Computed values

According to rev-vdW-DF2//r²SCAN+rVV10, the reaction Mg* + 2 Cl* + N2H4(g) → Mg vacancy + MgCl2(N2H4)(g) at a top Mg atom (originally bonded to 5 Cl) on MgCl2(10-14) (1.56 nm² cell) (remark: not checked against measurements) has an overall reaction energy, normalized per atom removed of 1.80 eV.